Simulation summary

[PET-OMAD-S (machine-learned potential)] InB4N5 (Imm2): formation enthalpy = -0.72 eV atom⁻¹
[r²SCAN+rVV10+SOC] MgBa2S2Cl2 (I4/mmm): formation enthalpy = -2.45 eV atom⁻¹
[HSE06] Au2LaCa (Fm-3m): formation enthalpy = -0.80 eV atom⁻¹
[PBEsol] AlInS2 (I2_12_12_1): formation enthalpy = -0.67 eV atom⁻¹
[HSE06] CuNi3 (P4/mmm): formation enthalpy = 0.04 eV atom⁻¹
[r²SCAN+D4+SOC] In6PSb5 (Pmm2) (remark: doubtful: it includes the strain energy of another functional's geometry): formation enthalpy = -0.22 eV atom⁻¹
[LDA] Pb4Sr2Sb3As (Cm) (remark: doubtful: it includes the strain energy of another functional's geometry): formation enthalpy = -0.44 eV atom⁻¹
[r²SCAN+D3(BJ)] PtClBr3 (Cc): formation enthalpy = -0.56 eV atom⁻¹
[PET-OMat-S (machine-learned potential)] InGa3BBi5 (R3m): formation enthalpy = 0.29 eV atom⁻¹
[PET-OMAD-S (machine-learned potential)] A15 SnMo3 (Pm-3n): formation enthalpy = 0.02 eV atom⁻¹
[r²SCAN+D3(BJ)-ATM+SOC] Al3In4P7 (R3m): formation enthalpy = -0.49 eV atom⁻¹
[PBEsol] ZnRb2Cl2Br2 (I4/mmm): formation enthalpy = -1.59 eV atom⁻¹